Calculated properties

compound	space group	system	theory	result
CoCu	P4/nmm	at 10 GPa	PBEsol+DMFT	largest long-lived d-shell local moment in the paramagnetic state 0.807 μB; highest instantaneous on-site magnetic moment of the d electrons 1.597 μB; quasiparticle mass enhancement factor m*/mb 2.296
Li2RuO3 (lithium ruthenate)	No. 71	-	PBEsol+DMFT	largest long-lived d-shell local moment in the paramagnetic state 1.101 μB; highest instantaneous on-site magnetic moment of the d electrons 1.836 μB; quasiparticle mass enhancement factor m*/mb 2.377
Cu2MoTe4	I-42m	-	PBEsol+DMFT	largest long-lived d-shell local moment in the paramagnetic state 0.000 μB; highest instantaneous on-site magnetic moment of the d electrons 1.794 μB
TiCoCu4	No. 216	-	PBEsol+DMFT	largest long-lived d-shell local moment in the paramagnetic state 0.646 μB; highest instantaneous on-site magnetic moment of the d electrons 1.676 μB; quasiparticle mass enhancement factor m*/mb 1.588
Be4FePb	No. 216	-	PBEsol+DMFT	largest long-lived d-shell local moment in the paramagnetic state 0.138 μB; highest instantaneous on-site magnetic moment of the d electrons 1.649 μB; quasiparticle mass enhancement factor m*/mb 1.178
Hf4ZrVN4	No. 8	-	PBEsol+DMFT	largest long-lived d-shell local moment in the paramagnetic state 0.462 μB; highest instantaneous on-site magnetic moment of the d electrons 1.902 μB; quasiparticle mass enhancement factor m*/mb 1.208
Li3NbS3Se	No. 160	-	PBEsol+DMFT	largest long-lived d-shell local moment in the paramagnetic state 0.047 μB; highest instantaneous on-site magnetic moment of the d electrons 1.659 μB
MgTiS3	C2/c	-	PBEsol+DMFT	largest long-lived d-shell local moment in the paramagnetic state 0.000 μB; highest instantaneous on-site magnetic moment of the d electrons 1.466 μB
LiRuPb2O6	I4/m	-	PBEsol+DMFT	largest long-lived d-shell local moment in the paramagnetic state 0.431 μB; highest instantaneous on-site magnetic moment of the d electrons 1.727 μB; quasiparticle mass enhancement factor m*/mb 1.254
RuCo2Ni	No. 8	4 GPa	PBEsol+DMFT	largest long-lived d-shell local moment in the paramagnetic state 0.564 μB; highest instantaneous on-site magnetic moment of the d electrons 1.574 μB; quasiparticle mass enhancement factor m*/mb 1.797
Zn3CrO6	R3	-	PBEsol+DMFT	largest long-lived d-shell local moment in the paramagnetic state 0.000 μB; highest instantaneous on-site magnetic moment of the d electrons 1.720 μB
Mn6C2O	No. 65	-	PBEsol+DMFT	largest long-lived d-shell local moment in the paramagnetic state 3.631 μB; highest instantaneous on-site magnetic moment of the d electrons 3.789 μB
Mg2InVO6	R3	-	PBEsol+DMFT	largest long-lived d-shell local moment in the paramagnetic state 0.094 μB; highest instantaneous on-site magnetic moment of the d electrons 1.444 μB
CoPdAu2Sn4	No. 12	-1.6% isotropic strain within the (100) plane	PBEsol+DMFT	largest long-lived d-shell local moment in the paramagnetic state 0.288 μB; highest instantaneous on-site magnetic moment of the d electrons 1.375 μB; quasiparticle mass enhancement factor m*/mb 1.234
MgMn2Hg2Te5	Imm2	-	PBEsol+DMFT	largest long-lived d-shell local moment in the paramagnetic state 4.818 μB; highest instantaneous on-site magnetic moment of the d electrons 4.837 μB
TiMoCo3Pt3	No. 115	-	PBEsol+DMFT	largest long-lived d-shell local moment in the paramagnetic state 0.978 μB; highest instantaneous on-site magnetic moment of the d electrons 1.789 μB; quasiparticle mass enhancement factor m*/mb 1.927
Ba2FePbC6	No. 123	-	PBEsol+DMFT	largest long-lived d-shell local moment in the paramagnetic state 0.468 μB; highest instantaneous on-site magnetic moment of the d electrons 1.754 μB; quasiparticle mass enhancement factor m*/mb 1.117
1T-titanium(IV) telluride	-	uniaxial strain ε = -1% along [11-20]	PBEsol+DMFT	largest long-lived d-shell local moment in the paramagnetic state 0.111 μB; highest instantaneous on-site magnetic moment of the d electrons 1.548 μB; quasiparticle mass enhancement factor m*/mb 1.150
Ti2MnFe	No. 221	-	PBEsol+DMFT	largest long-lived d-shell local moment in the paramagnetic state 0.474 μB; highest instantaneous on-site magnetic moment of the d electrons 1.935 μB; quasiparticle mass enhancement factor m*/mb 1.389
MoPtCo6	P4/mmm	-	PBEsol+DMFT	largest long-lived d-shell local moment in the paramagnetic state 0.654 μB; highest instantaneous on-site magnetic moment of the d electrons 1.762 μB; quasiparticle mass enhancement factor m*/mb 1.741
Cr2PdTe6	P-31m	+1% uniaxial strain along [11-20], other dimensions held	PBEsol+DMFT	largest long-lived d-shell local moment in the paramagnetic state 3.153 μB; highest instantaneous on-site magnetic moment of the d electrons 3.407 μB
RuFe8	I4/mmm	-	PBEsol+DMFT	largest long-lived d-shell local moment in the paramagnetic state 0.775 μB; highest instantaneous on-site magnetic moment of the d electrons 1.990 μB; quasiparticle mass enhancement factor m*/mb 2.018
La2Pd2Au3	No. 12	+0.75% isotropic strain within the (010) plane	PBEsol+DMFT	largest long-lived d-shell local moment in the paramagnetic state 0.000 μB; highest instantaneous on-site magnetic moment of the d electrons 0.690 μB; quasiparticle mass enhancement factor m*/mb 1.005
Fe5CoRh2	No. 139	-	PBEsol+DMFT	largest long-lived d-shell local moment in the paramagnetic state 2.485 μB; highest instantaneous on-site magnetic moment of the d electrons 2.733 μB